crystal & symmetry & case & functional & result \\
\hline
trigonal Cd$_4$O$_5$H$_2$ & P$\bar{3}$m1 & - & r2SCAN+D4 & bulk modulus 93 GPa \\
rhombohedral InZnAsSe & R3m & - & G0W0 with spin-orbit coupling & calculated band gap 1.0 eV \\
zincospiroffite (Zn$_2$Te$_3$O$_8$) & - & gap: HSE06, wavelength: 589, thickness: 500 & r2SCAN with independent particles and HSE06's gap, at long wavelengths & long-wave refractive index by independent particles 1.98; long-wave birefringence by independent particles 0.136 \\
Ca5P8 & C2/m & - & DFT-r2SCAN & electronic permittivity by r2SCAN 8.34 \\
Tl3VS4 & I-43m & - & DFT-r2SCAN & shear modulus 8 GPa; Young's modulus 21 GPa \\
Sm$_{2}$AlS & Cmcm, #63 & (111) surface plane & DFT-r2SCAN & surface energy 0.9 J/m2 \\
triclinic MoInO$_3$ & P$\bar{1}$ & (011) facet & r2SCAN+U & surface energy 0.8 J/m2 \\
antiperovskite GaFe$_3$C & - & (01$\bar{1}$2) facet & DFT-r2SCAN & surface energy 2.2 J/m2 \\